- tungstenite (WS₂) (space group P6₃/mmc), antimony replacing sulfur: HSE06 nearest-neighbour distance dNN of Sb (neighbour: W), charge -1 2.70 Å, magnitude of the Sb displacement from its lattice site for defect charge -1 0.35 Å